First-principles data

| formula | space group | case | method | result |
|---|---|---|---|---|
| TlUF6 | R-3 | - | HSE06 hybrid DFT | volume 19.5 Å³ per atom |
| K3BiAs6Se12 | P-3 | -1% uniaxial deformation along [1-100] | GGA-PBEsol | energy relative to the unstrained cell 0.361 meV/atom; uniaxial stress, positive in tension -0.358 GPa |